Computed values

Mg5Te4Se (space group I-4) | r²SCAN+rVV10 | shear modulus: 14 GPa | Young's modulus: 37 GPa
La₈MgIr₂₄Ga₁₅ (space group Cmm2, no. 35), nonmagnetic calculation | r2SCAN meta-GGA | density: 13.27 g/cm³ | cohesive energy: 5.87 eV/atom | states at Fermi level: 0.584 per eV per atom